Cs2Ga2As2O (space group #12) | r²SCAN | compression modulus: 31 GPa
M'-type YTaO4, Rh-on-Ta substitution, 1 in every 4 substituted | TASK | total magnetic moment per cell: 1.999 Bohr magnetons | largest local magnetic moment (spin contribution): 1.070 Bohr magnetons
Rb3NbSe3Te (space group #160), neutral antisite Te on the Se sublattice, relative to the pure elements, supercell of 32 atoms | r²SCAN | formation energy: 0.7 eV
ScMo2Al4 (space group I4/mmm) | PET-OMAD-S (machine-learned potential) | lowest zone-center optical phonon frequency (negative if imaginary): 141.3 cm⁻¹
ordered NbAs0.5P0.5 (space group #5), C-on-As substitution (site 1 of 3), doped with 25% carbon | PBEsol | calculated energy of the lowest unoccupied state relative to the highest occupied state: 0.000 eV
Ni2CuAl2 (space group #160), (11-20) slab, 8.0 Å slab | PBEsol | workfunction: 4.4 eV
Ti6WIr5 (space group Cmmm), neutral Ir vacancy (site 3 of 3), 36-atom cell | PBEsol | DOS within ~0.4 eV of E_F: 0.758 states/eV per atom
Au2Sn2Sb (space group Cmc21), Si substituting for Sn (next to 3 Au and 1 Sb), 1 in 12 | r²SCAN | cell length a: 4.322 angstrom | unit-cell parameter b: 12.84 angstrom | unit-cell parameter c: 9.481 angstrom | average distance from the dopant site to its 4 nearest neighbors: 2.515 angstrom | relative change in volume per atom: -1.497 %
TaMoC2 (space group P-6), neutral Mo vacancy (3-fold site), 36-atom cell, from the pure elements | HSE06 (remark: doubtful: it includes the strain energy of another functional's geometry) | formation energy: 4.1 eV
ordered Mo0.5W0.5Au2 (space group #38) | r²SCAN | atomic volume: 17 Å3/atom
BaSrNiH4 (space group Cmcm) | HSE06 | atomic volume: 16 Å3/atom
AuAlSeS (space group Cm) | r2SCAN+SOC | calculated band gap: 1.7 eV
Ba2Pt, (11-20)-oriented slab, t ≈ 9 Å, outermost Pt atoms replaced with Cu | sX-LDA | calculated band gap: 0.0 eV
Y5NiAu4 (space group #123), (101) slab, 3.4 Å slab | r2SCAN+rVV10 | DOS within ~0.2 eV of E_F: 1.310 states/eV per atom
HfZrPd4In2 (space group P-6m2), neutral Pd vacancy (next to 3 Hf, 3 In, 4 Pd and 1 Zr), 32-atom cell, from the pure elements | PBEsol | formation energy: 1.2 eV
AgCu6 (space group #148), (11-20) slab, 6.8 Å slab | r²SCAN | workfunction: 4.4 eV